Calculated properties

Sr2BiF8 (space group Immm) by r2SCAN meta-GGA => enthalpy of formation -3.3 eV/atom
La2MgPd5 (space group I4mm) by r2SCAN meta-GGA => enthalpy of formation -0.7 eV/atom
Mg3PdZn8 (space group R3m) by r2SCAN meta-GGA => enthalpy of formation -0.2 eV/atom
Sr2Pd4Bi3As (space group P-4m2) by r2SCAN meta-GGA => enthalpy of formation -0.6 eV/atom
C12H13NO3 (space group P2_1) by r2SCAN+rVV10 => enthalpy of formation -0.2 eV/atom
La6Zr8F47 (space group C2) by r2SCAN meta-GGA => enthalpy of formation -4.1 eV/atom
CaW2Si2C (space group P4/mmm) by r2SCAN meta-GGA => enthalpy of formation -0.3 eV/atom
Sr2MnPt7P3 (space group I-4m2) by r2SCAN meta-GGA => enthalpy of formation -0.9 eV/atom